Calculated properties

Calculations on the point defect N_O in rutile SnO2 in P42/mnm with r2SCAN (remark: this charge state isn't settled) yield a d_min(N–Sn), q = +1 of 2.10 Å and a Δr(N) from the lattice site, q = +1 of 0.02 Å.